Computed values

When MnZrO3 (space group R3c) (ε_biax = +0.75% in the (0001) plane) is calculated with PBEsol, the volume is 11.9 A^3/atom.